First-principles data

optB88-vdW//r2SCAN+rVV10 gives the reaction O-H* + Ru(EtCp)2 → O-Ru(EtCp)* + EtCpH (Ru(EtCp)2 = bis(ethylcyclopentadienyl)ruthenium) at a full inhibitor layer of (dimethylamino)dimethyl(octyl)silane (bound by SiMe2(nOct)(NMe2) + H* → SiC10H23* + C2H7N; 0.7 per nm²) on SiOCH model surface of methylated a-SiO₂ (2.8 Si-CH₃/nm², 1.4 OH/nm²) (1.45 nm² of surface per supercell) (remark: not checked against measurements; one patch of a glass that a learned potential made; the slab may have a lower form) a ΔETS (vs. separated reactants) of 1.21 eV, an ETS − EIS, with the adsorbed state as initial state (IS) of 2.14 eV, a shift of the transition-state energy by the inhibitor, inhibited less uninhibited surface, each at its best site of 0.40 eV, an E(adsorbed products) − E(separated reactants) of 0.38 eV and an overall reaction energy, separated reactants to separated products of 2.22 eV.